Simulation summary

[DFT (r2SCAN)] AgGaS2 [Fd-3m], (111) surface: surface energy per unit area = 0.25 J/m^2
[DFT (r2SCAN)] β-KSiH3 [Pnma], (010) surface: surface energy per unit area = 0.18 J/m^2